First-principles data

At the HSE level, Bi2CoO6 in P42/mnm shows a theoretical band gap of 0.0 eV.
According to HSE, NpPtPH in P3m1 has a theoretical band gap of 0.0 eV.
At the HSE level, C₅H₁₇N₂NaO₁₁P₂ in P-1 shows a theoretical band gap of 5.7 eV.
According to HSE, MgTl₂Pb in P4/nmm has a theoretical band gap of 0.0 eV.
According to HSE, C₁₀H₆N₈ in P2₁/c has a theoretical band gap of 2.8 eV.
At the r²SCAN level, Y₃Ni₃Ga in Cmcm shows a theoretical band gap of 0.0 eV.
At the r²SCAN level, Sc₂SiSe in P4/mmm shows a theoretical band gap of 0.0 eV.
At the HSE level, K₂TiSi₆O₁₅ in Cc shows a theoretical band gap of 5.5 eV.
At the HSE level, CuAlO(AsO4) in P21/c shows a theoretical band gap of 4.4 eV.
At the HSE level, K₂InNpBr₈ in P2/m shows a theoretical band gap of 2.2 eV.
At the r²SCAN level, Na2EuSiO4 in I-42m shows a theoretical band gap of 0.7 eV.
At the HSE level, Ra4CaU3O12 in C2/m shows a theoretical band gap of 2.0 eV.
According to HSE, HgSnBi₂ in Pmmn has a theoretical band gap of 0.0 eV.
According to r²SCAN+rVV10, Na₃Pa₂NpSe₆ in C2/m has a theoretical band gap of 0.0 eV.
At the r²SCAN level, Cu₅Au₅Zn₂ in C2/m shows a theoretical band gap of 0.0 eV.
At the r²SCAN+rVV10 level, KTlCdCl₄ in P2₁/m shows a theoretical band gap of 4.2 eV.
According to HSE, Bi₂Te₇Cl₈ in P-1 has a theoretical band gap of 1.1 eV.
According to HSE, TlCaTmBr₆ in P-31c (remark: 4f levels left out) has a theoretical band gap of 4.7 eV.
At the HSE level, Sc₂PuI₆ in C2/m shows a theoretical band gap of 0.5 eV.
At the HSE level, gammaII-dilithium manganese silicate shows a theoretical band gap of 4.9 eV.
At the r²SCAN level, CoFeN₂ in R3m shows a theoretical band gap of 0.0 eV.
According to r²SCAN, Ca₆AuGa₅ in Cmmm has a theoretical band gap of 0.0 eV.
At the HSE level, Pb2(IO3)(PO4) in P21/c shows a theoretical band gap of 4.6 eV.
According to r²SCAN, ScZr₂B₆ in P6/mmm has a theoretical band gap of 0.0 eV.